Simulation summary

At the PBE level, In4Ga3As7 in R3m (R3m order with 43% unlike pairs) shows an energy measured from that of the R3m ordering with an unlike-pair fraction of 29% of 0.280 meV/atom.